HSE06+D3 predicts that a sheet of Zr3TiS8 (R-3m) (1 layer) has a cleavage energy E_cl of 0.23 J m-2.
evGW0@r2SCAN predicts that a neutral v(N) center (site 4 of 6) in ScGa4AlN6 (P3m1) (36-site supercell) has a calculated largest energy gap near the Fermi level of 1.510 eV and a calculated ε(lowest unoccupied) − ε(highest occupied) of 1.337 eV.
PET-MAD-S 1.6 (machine-learned potential) predicts that RhAg3Zn4 (P4/mmm) has a VRH shear modulus G of 35.27 GPa, an isotropic Young's modulus in the Voigt–Reuss–Hill (VRH) scheme of 94.87 GPa, a single-crystal elastic constant C11 of 131.0 GPa, a single-crystal elastic constant C12 of 88.88 GPa, a single-crystal elastic constant C13 of 94.10 GPa and a single-crystal elastic constant C33 of 107.3 GPa.
PBEsol predicts that Co3CuAl2 (P3m1) has a lowest optical phonon frequency at Γ (imaginary shown as negative) of 72.22 1/cm.
LDA predicts that the Ca2IrZn6 (10-10) surface (P-3m1) (film thickness 9.6 Å) has a WF of 2.14 eV.
MS2 gives TaNbS4 (I41md) (remark: doubtful: it includes the strain energy of another functional's geometry) a formation enthalpy of -0.88 eV per atom.
r²SCAN gives a neutral Zn-on-Sn antisite (site 1 of 3) in Ca2AgZn3Sn4 (P-4m2) (30-atom cell) an average outward displacement of the defect's nearest neighbors of -0.163 Å and a largest host-atom relaxation distance of 0.187 Å.
HISS+SOC predicts that the (110) surface of MoPtPdNi (P4mm) (3.8 Å film) has a DOS near E_F (about ±0.2 eV) of 0.615 states/eV per atom.
optB88-vdW predicts that a Hg(Au) center in Zr2PdAu (P4/mmm) (1 of 8 replaced) has a DOS near E_F (about ±0.4 eV) of 0.992 states/eV per atom.
PBEsol gives the (001) surface of In2SnO5 (Cmcm) (15.7 Å film) an ionisation energy of 6.75 eV.
r²SCAN gives In8Bi3P5 (C2) a ρ of 5.568 g/cc, an average nearest-neighbour interatomic distance of 2.628 Å, a unit-cell parameter a of 13.90 Å, a lattice constant b of 10.63 Å, a lattice constant c of 8.813 Å and a β (conventional cell) of 128.8 °.
PBEsol gives the Sc2In2GaN5 (100) surface (C2/m) (film thickness 13.8 Å) a surface energy σ of 2.62 J m-2.
r2SCAN+rVV10 gives the Pb2FeTaO6 (100) surface (I4/m) (film thickness 11.2 Å) (remark: not the ground state) a magnetic moment per atom of 0.50 Bohr magnetons per atom.
PBEsol gives Au6AgBi5In4 (Fmmm) a volume per atom of 22.6 Å³/atom.
r2SCAN+rVV10 gives a Cd(Sb) center in Ti2PSb (P63/mmc) (doped with 25% cadmium) a DOS near E_F (about ±0.4 eV) of 0.552 states/eV per atom.
PBEsol predicts that a S(Se) center in Nb3MnSe6 (P6322) (1 of 24 replaced) has a DOS near E_F (about ±0.4 eV) of 0.406 states/eV per atom, a degree of spin polarisation around E_F of 50.21 %, a net spin magnetization integrated over the cell of 16.63 μ_B and a maximum atom-resolved spin moment of 3.755 μ_B.